Simulation summary

- dissociative ionization of gas-phase GeCl₂(OH) by electron impact to give GeCl(OH)⁺ + Cl + 2e⁻: ωB97M-V//ωB97X-D3(BJ) (remark: not checked against measurements) thermochemical threshold energy at 0 K 11.77 eV
- gas-phase ligand-exchange reaction TaF₅ + Al(CH₃)₃ → Ta(CH₃)F₄ + Al(CH₃)₂F: CCSD(T)//ωB97X-D3(BJ) (remark: not checked against measurements) reaction enthalpy at 298 K -39.8 kJ/mol